DFT results

## 1T-HfTe2 (space group P-3m1), (0001) surface, ending in Te over Hf
r2SCAN+rVV10 results
work of cleavage: 20.7 meV Å⁻²
scalar surface stress ½ Tr f (positive if tensile): 0.0 N/m

## rhombohedral NbS₂ (space group No. 166), (0001) facet, S-terminated, with Nb beneath
r2SCAN+rVV10 results
work of cleavage: 23.7 meV Å⁻²
scalar surface stress ½ Tr f (positive if tensile): -0.2 N/m

## monoclinic Nb₂PdSe₂S₄ (space group No. 12), (201̄) facet, S-terminated, with Se beneath
r2SCAN+rVV10 results
work of cleavage: 24.8 meV Å⁻²
scalar surface stress ½ Tr f (positive if tensile): 0.1 N/m

## orthorhombic SiP2 (space group Pnma), (001) surface, ending in P over 2 P
r2SCAN+rVV10 results
work of cleavage: 21.3 meV Å⁻²
scalar surface stress ½ Tr f (positive if tensile): -0.1 N/m

## monoclinic GdCBr (space group No. 12), (001) facet, Br-terminated, with Gd beneath
r2SCAN+rVV10 results
work of cleavage: 14.7 meV Å⁻²
scalar surface stress ½ Tr f (positive if tensile): 0.0 N/m

## NbV3O10 (space group P-4m2), (001) surface, ending in 2 O over 3 O
r2SCAN+rVV10 results
work of cleavage: 26.1 meV Å⁻²
scalar surface stress ½ Tr f (positive if tensile): 0.6 N/m

## monoclinic CrSnSe₃ (space group No. 11), (001) facet, Se-terminated, with Se and Sn beneath
r2SCAN+rVV10 results
work of cleavage: 19.7 meV Å⁻²
scalar surface stress ½ Tr f (positive if tensile): 0.1 N/m

## orthorhombic AlOCl (space group No. 29), (010) facet, Cl-terminated, with Al beneath
r2SCAN+rVV10 results
work of cleavage: 11.5 meV Å⁻²
scalar surface stress ½ Tr f (positive if tensile): 0.0 N/m

## hexagonal ZnIn2S4 (space group P-3m1), (0001) surface, ending in S over In
r2SCAN+rVV10 results
work of cleavage: 16.6 meV Å⁻²
scalar surface stress ½ Tr f (positive if tensile): 0.2 N/m

## tetragonal CH₅B₉Br₅Cs (space group No. 129), (001) facet, H-terminated, with C, 4 H, 4 B and 4 B beneath
r2SCAN+rVV10 results
work of cleavage: 13.4 meV Å⁻²
scalar surface stress ½ Tr f (positive if tensile): 0.0 N/m

## rhombohedral TaS₂ (space group No. 166), (0001) facet, S-terminated, with Ta, S and S beneath
r2SCAN+rVV10 results
work of cleavage: 23.0 meV Å⁻²
scalar surface stress ½ Tr f (positive if tensile): -0.1 N/m

## orthorhombic MoO₃ (space group No. 63), (010) facet, O-terminated, with Mo beneath
r2SCAN+rVV10 results
work of cleavage: 24.6 meV Å⁻²
scalar surface stress ½ Tr f (positive if tensile): 0.4 N/m

## Ca2N (space group R-3m), (0001) surface, ending in Ca over N
r2SCAN+rVV10 results
work of cleavage: 70.5 meV Å⁻²
scalar surface stress ½ Tr f (positive if tensile): -0.2 N/m

## monoclinic BaSn₂O₂(OH)₂ (space group No. 11), (001) facet, Sn-terminated, with Sn and H beneath
r2SCAN+rVV10 results
work of cleavage: 34.8 meV Å⁻²
scalar surface stress ½ Tr f (positive if tensile): 0.2 N/m

## triclinic V₂P₄S₁₃ (space group No. 2), (101̄) facet, terminated by 7 S, with 2 S beneath
r2SCAN+rVV10 results
work of cleavage: 13.0 meV Å⁻²
scalar surface stress ½ Tr f (positive if tensile): 0.0 N/m

## rhombohedral PbSb₂Te₄ (space group No. 166), (0001) facet, Te-terminated, with Sb beneath
r2SCAN+rVV10 results
work of cleavage: 20.1 meV Å⁻²
scalar surface stress ½ Tr f (positive if tensile): 0.2 N/m

## rhombohedral Sb₂TeSe₂ (space group No. 166), (0001) facet, Se-terminated, with Sb beneath
r2SCAN+rVV10 results
work of cleavage: 20.2 meV Å⁻²
scalar surface stress ½ Tr f (positive if tensile): 0.3 N/m

## tetradymite-type Sb₂Te₂Se, (0001) facet, Te-terminated, with Sb beneath
r2SCAN+rVV10 results
work of cleavage: 19.8 meV Å⁻²
scalar surface stress ½ Tr f (positive if tensile): 0.1 N/m

## Ba3Bi2Te2S4 (space group R-3m), (0001) surface, ending in Te over Bi
r2SCAN+rVV10 results
work of cleavage: 18.2 meV Å⁻²
scalar surface stress ½ Tr f (positive if tensile): 0.2 N/m

## monoclinic KB₅O₇(OH)₂·H₂O (space group No. 14), (100) facet, H-terminated, with O₂H beneath
r2SCAN+rVV10 results
work of cleavage: 38.4 meV Å⁻²
onset of empty surface states below the bulk CB edge: 0.30 eV
scalar surface stress ½ Tr f (positive if tensile): 0.1 N/m

## monoclinic MnPS₃ (space group No. 12), (001) facet, terminated by 3 S, with P beneath
r2SCAN+rVV10 results
work of cleavage: 17.6 meV Å⁻²
scalar surface stress ½ Tr f (positive if tensile): 0.0 N/m

## trigonal Y₃C₂ (space group No. 164), (0001) facet, Y-terminated, with C beneath
r2SCAN+rVV10 results
work of cleavage: 83.2 meV Å⁻²
scalar surface stress ½ Tr f (positive if tensile): -0.2 N/m

## tetragonal Ta₃Te₂ (space group No. 139), (001) facet, Te-terminated, with Ta beneath
r2SCAN+rVV10 results
work of cleavage: 31.4 meV Å⁻²
scalar surface stress ½ Tr f (positive if tensile): 0.0 N/m

## ZnInF3 (space group Cmcm), (010) surface, ending in In over 2 F
r2SCAN+rVV10 results
work of cleavage: 28.0 meV Å⁻²
scalar surface stress ½ Tr f (positive if tensile): -0.1 N/m

## SrCoSi (space group P4/nmm), (001) surface, ending in Sr over Si
r2SCAN+rVV10 results
work of cleavage: 55.5 meV Å⁻²
scalar surface stress ½ Tr f (positive if tensile): 0.0 N/m